r²SCAN gives Mn substituting for Ni at the Σ5 (310)[001] symmetric tilt grain boundary in NiAl with the CsCl structure (solute at the Ni site with the most free volume, 1 atom per 0.78 nm²) (remark: not checked against measurements) a segregation energy from a substitutional site in bulk NiAl (negative if bound) of -0.69 eV.